At the transition-state theory on r2SCAN+rVV10 level, the reaction [C2F3O2]* + Mo(CO)6 → [C2F3O2]Mo(CO)5* + CO at a full inhibitor layer of CF3COOH (bound by CF3COOH + OH* → C2O2F3* + H2O; 3.4 per nm²), less one molecule per cell, on amorphous SiO₂ with 4.1×10¹⁴ OH/cm² (1.45 nm² surface unit cell, gas-phase pressure of 10 Pa) (remark: not checked against measurements; an unconfirmed saddle; one patch of a glass that a learned potential made; the separated products may be too high; the slab has a lower form; with estimated vibrations) shows a log10 of the net rate per site in s⁻¹, ignoring competing reactions (150 °C) of -10.5, a log10 of the net rate per site in s⁻¹, ignoring competing reactions (250 °C) of -8.4 and a log10 of the net rate per site in s⁻¹, ignoring competing reactions (350 °C) of -7.0.